Simulation summary

optB88-vdW run on trigonal SnWS2Se2 in P3m1, trigonal finished: DOS near EF (about ±0.4 eV) = 0.247 states/eV per atom
PBE run on hexagonal WNbSe4 in P-6m2, hexagonal, neutral copper at an interstitial site, under -2.4% of biaxial strain in the (0001) plane, 24-atom cell (remark: doubtful) finished: DOS near EF (about ±0.4 eV) = 0.317 states/eV per atom
r²SCAN run on orthorhombic NiCo2TiSi5 in Imm2, orthorhombic, zirconium dopant on a titanium site, 1 in 4 finished: DOS near EF (about ±0.4 eV) = 0.361 states/eV per atom
vdW-DF2 run on rock-salt lanthanum monoselenide, neutral lanthanum interstitial, 32-atom cell finished: DOS near EF (about ±0.4 eV) = 0.656 states/eV per atom
PBE run on trigonal NiCdS2 in P3m1, trigonal (remark: doubtful: the average over energy may be far from the value at the Fermi level itself, and can even change the other way) finished: DOS near EF (about ±0.4 eV) = 0.685 states/eV per atom, spin polarization P close to the Fermi level = -32.57 %
r²SCAN run on VN in P63/mmc finished: DOS near EF (about ±0.4 eV) = 0.416 states/eV per atom
PBE run on monoclinic W3MoTe8 in Pm, monoclinic, arsenic dopant on a tellurium site (site 1 of 8), 12.5% As finished: DOS near EF (about ±0.4 eV) = 0.335 states/eV per atom
PBEsol run on orthorhombic Ni3CoRh in Imm2, orthorhombic finished: DOS near EF (about ±0.4 eV) = 1.350 states/eV per atom, spin polarization P close to the Fermi level = -43.48 %, highest spin moment of any atom = 1.780 Bohr magnetons, mixing energy relative to RhCo4 and RhNi4 in the Immm structure = -6.653 meV/atom
r²SCAN run on WPt3 in I4/mmm, Re substituting for W, 11.1% Re finished: DOS near EF (about ±0.4 eV) = 0.635 states/eV per atom
AM05 run on C15 ZrMo2 in Fd-3m finished: DOS near EF (about ±0.4 eV) = 0.634 states/eV per atom
PBEsol run on GeSb2Te4 in R-3m, Sn substituting for Sb, 1 in 8 finished: DOS near EF (about ±0.4 eV) = 0.415 states/eV per atom
LAK run on TaWS4 in P-3m1, neutral S-on-W antisite, 36-atom cell (remark: doubtful) finished: DOS near EF (about ±0.4 eV) = 0.397 states/eV per atom
rev-vdW-DF2 run on cubic silver arsenate in P-43n, cubic, silicon dopant on an arsenic site, 1 in 4 (remark: doubtful) finished: DOS near EF (about ±0.4 eV) = 0.209 states/eV per atom
PBEsol run on orthorhombic CoMnSi in Pnma, orthorhombic finished: DOS near EF (about ±0.4 eV) = 0.700 states/eV per atom, spin polarization P close to the Fermi level = -21.53 %, highest spin moment of any atom = 2.692 Bohr magnetons [observed: ordered moment 3 μB (TiNiSi type, for Mn, approximate)]
LDA (VWN) run on cubic actinium in Fm-3m, cubic finished: DOS near EF (about ±0.4 eV) = 1.683 states/eV per atom
WC run on orthorhombic dimolybdenum carbide in Pbcn, orthorhombic, tungsten dopant on a molybdenum site, 12.5% W finished: DOS near EF (about ±0.4 eV) = 0.540 states/eV per atom
PBE run on orthorhombic FeSc5HfSb2 in Amm2, orthorhombic finished: DOS near EF (about ±0.4 eV) = 0.996 states/eV per atom, mixing energy relative to Sc6FeSb2 and Hf6FeSb2 in the P-62m structure = 31.82 meV/atom
revPBE run on AuIn2 in Fm-3m, Pt substituting for Au, 1 in 8 (remark: doubtful) finished: DOS near EF (about ±0.4 eV) = 0.336 states/eV per atom
LDA run on monoclinic MoTa2CN2 in Pm, monoclinic finished: DOS near EF (about ±0.4 eV) = 0.148 states/eV per atom
PBEsol run on trigonal GaIn3Sb4 in P3m1, trigonal, tellurium dopant on an antimony site (site 3 of 4), 25% Te finished: DOS near EF (about ±0.4 eV) = 0.222 states/eV per atom
PBE+rVV10L run on orthorhombic TaTiC in Imma, orthorhombic finished: DOS near EF (about ±0.4 eV) = 0.624 states/eV per atom
PBE run on InAuSb2 in R3m, Sn substituting for In, 1 in 7 finished: DOS near EF (about ±0.4 eV) = 0.599 states/eV per atom
PBE run on trigonal PtIrO4 in P-3m1, trigonal, neutral platinum vacancy, 24-atom cell finished: DOS near EF (about ±0.4 eV) = 0.642 states/eV per atom
optB88-vdW run on rhombohedral TaSiC2 in R3m, rhombohedral finished: DOS near EF (about ±0.4 eV) = 0.345 states/eV per atom